DFT results

According to r2SCAN+rVV10, a cluster of 6 Au atoms on the bare MgO(100) surface (lowest form found, unreacted with the surface) (remark: this method missed its lab check; a larger cell may hold a lower, longer shape; the program warned about an electronic state) has a dissociation energy for loss of one atom as an isolated adatom of 2.20 eV.
According to r2SCAN+rVV10, a 3-atom Cu cluster on hydroxylated α-Al2O3(0001), with 15.3 bridging OH per nm² (lowest form found, unreacted with the surface) (remark: this method missed its lab check; may include a change of the surface itself) has a dissociation energy for loss of one atom as an isolated adatom of 1.01 eV.
At the GGA-PBEsol level, adsorbed Bi cluster of size n = 6 on Mo(110) (lowest form found, unreacted with the surface) (remark: the same calculation in r2SCAN+rVV10 missed its lab check; a larger cell may hold a lower, longer shape) shows a dissociation energy for loss of one atom as an isolated adatom of 0.14 eV.
At the r2SCAN+rVV10 level, adsorbed Sn cluster of size n = 6 on Ru(0001) (lowest form found, unreacted with the surface) (remark: this method missed its lab check; the program warned about an electronic state) shows a dissociation energy for loss of one atom as an isolated adatom of 0.19 eV.
At the r2SCAN+rVV10 level, 4-atom Al cluster on clean Ge(100), p(2×2) asymmetric-dimer reconstruction (lowest form found, unreacted with the surface) (remark: this method missed its lab check; may include a change of the surface itself) shows a dissociation energy for loss of one atom as an isolated adatom of 0.15 eV.
According to GGA-PBEsol, a supported Rh_6 cluster on bare c-TaN(100) with a distorted substrate (lowest form found, unreacted with the surface) (remark: the same calculation in r2SCAN+rVV10 missed its lab check; a larger cell may hold a lower, longer shape; rests on an intact structure that is metastable against reacting with the surface; a soft, vacancy-free slab, unlike the real crystal) has a dissociation energy for loss of one atom as an isolated adatom of 0.79 eV.
At the rev-vdW-DF2 level, a 4-atom Cu cluster on monolayer 1T-PtSe2 (lowest form found, unreacted with the surface) (remark: the same calculation in r2SCAN+rVV10 missed its lab check; rests on an intact structure that is metastable against reacting with the surface) shows a dissociation energy for loss of one atom as an isolated adatom of 0.81 eV.
According to GGA-PBEsol, a cluster of 3 W atoms on the bare GaN(10-10) surface (lowest form found, unreacted with the surface) (remark: the same calculation in r2SCAN+rVV10 missed its lab check; rests on an intact structure that is metastable against reacting with the surface) has a dissociation energy for loss of one atom as an isolated adatom of 1.67 eV.
At the rev-vdW-DF2 level, a 4-atom Mo cluster on hydroxylated monoclinic HfO2(-111), with 2.3 terminal OH and 2.3 bridging OH per nm² (lowest form found, unreacted with the surface) (remark: the same calculation in r2SCAN+rVV10 missed its lab check; may include a change of the surface itself; rests on an intact structure that is metastable against reacting with the surface) shows a dissociation energy for loss of one atom as an isolated adatom of 3.37 eV.
According to rev-vdW-DF2, 5-atom silver nucleus on α-cristobalite SiO2(101) bearing 4.9 single (non-geminal) silanols per nm² (lowest form found, unreacted with the surface) (remark: the same calculation in r2SCAN+rVV10 missed its lab check; may include a change of the surface itself) has a dissociation energy for loss of one atom as an isolated adatom of 1.41 eV.
According to r2SCAN+rVV10, a cluster of 4 Al atoms on the bare GaAs(110) surface (lowest form found, unreacted with the surface) (remark: this method missed its lab check; may include a change of the surface itself; an atom lies within the surface; the flat form isn't level) has a dissociation energy for loss of one atom as an isolated adatom of 1.29 eV.
At the r2SCAN+rVV10 level, a cluster of 4 Ta atoms on the bare TaC(100) surface (lowest form found, unreacted with the surface) (remark: this method missed its lab check; rests on an intact structure that is metastable against reacting with the surface) shows a dissociation energy for loss of one atom as an isolated adatom of 3.41 eV.
At the GGA-PBEsol level, a 6-atom Mo cluster on Cu(100) (lowest form found, unreacted with the surface) (remark: the same calculation in r2SCAN+rVV10 missed its lab check; rests on an intact structure that is metastable against reacting with the surface) shows a dissociation energy for loss of one atom as an isolated adatom of 3.25 eV.
According to r2SCAN+rVV10, a supported Cu_6 cluster on a single layer of MoTe2 (lowest form found, unreacted with the surface) (remark: this method missed its lab check; the program warned about an electronic state) has a dissociation energy for loss of one atom as an isolated adatom of 1.74 eV.
According to RPBE, Ag_6 on TiN(111):F, with F in all sites of the next N layer (lowest form found, unreacted with the surface) (remark: the same calculation in r2SCAN+rVV10 missed its lab check; a larger cell may hold a lower, longer shape; the program warned about an electronic state; an idealized termination) has a dissociation energy for loss of one atom as an isolated adatom of 1.97 eV.
At the rev-vdW-DF2 level, molybdenum cluster (n = 6) on a graphene support (lowest form found, unreacted with the surface) (remark: the same calculation in r2SCAN+rVV10 missed its lab check; the program warned about an electronic state) shows a dissociation energy for loss of one atom as an isolated adatom of 4.59 eV.
According to rev-vdW-DF2, a 6-atom Mg cluster on Si(111), with one H on each top Si atom (lowest form found, unreacted with the surface) (remark: the same calculation in r2SCAN+rVV10 missed its lab check; a larger cell may hold a lower, longer shape; rests on an intact structure that is metastable against reacting with the surface) has a dissociation energy for loss of one atom as an isolated adatom of 0.53 eV and an energy to split into supported clusters of 4 and 2 atoms of 0.75 eV.
According to GGA-PBEsol, a supported Co_3 cluster on a single layer of MoSe2 (lowest form found, unreacted with the surface) (remark: the same calculation in r2SCAN+rVV10 missed its lab check; an atom lies within the surface; rests on an intact structure that is metastable against reacting with the surface; the flat form isn't level) has a dissociation energy for loss of one atom as an isolated adatom of 0.55 eV.
According to r2SCAN+rVV10, a 4-atom Rh cluster on bare β-Mo2N(001) (lowest form found, unreacted with the surface) (remark: this method missed its lab check; rests on an intact structure that is metastable against reacting with the surface; the slab's magnetism may be an artefact) has a dissociation energy for loss of one atom as an isolated adatom of 0.39 eV and an energy to split into supported clusters of 2 and 2 atoms of 1.30 eV.
At the r2SCAN+rVV10 level, Cu_5 on clean α-MoO3(010) (lowest form found, unreacted with the surface) (remark: this method missed its lab check; may include a change of the surface itself; an atom lies within the surface; the program warned about an electronic state) shows a dissociation energy for loss of one atom as an isolated adatom of -0.43 eV.
According to r2SCAN+rVV10, a 6-atom Cu cluster on bare CoSi2(111), ending in a Si-Co-Si trilayer (lowest form found, unreacted with the surface) (remark: this method missed its lab check; a larger cell may hold a lower, longer shape) has a dissociation energy for loss of one atom as an isolated adatom of -0.45 eV.
According to r2SCAN+rVV10, Ru5 cluster adsorbed on the bare WC(0001) surface with W termination (lowest form found, unreacted with the surface) (remark: this method missed its lab check; a larger cell may hold a lower, longer shape) has a dissociation energy for loss of one atom as an isolated adatom of 0.77 eV.
According to RPBE, a cluster of 3 Ru atoms on the bare ZrN(100) surface (lowest form found, unreacted with the surface) (remark: the same calculation in r2SCAN+rVV10 missed its lab check; the program warned about an electronic state) has a dissociation energy for loss of one atom as an isolated adatom of 0.70 eV.
According to RPBE, a 5-atom Rh cluster on Ir(111) (lowest form found, unreacted with the surface) (remark: the same calculation in r2SCAN+rVV10 missed its lab check; a larger cell may hold a lower, longer shape; its magnetic state differs between methods) has a dissociation energy for loss of one atom as an isolated adatom of 0.75 eV.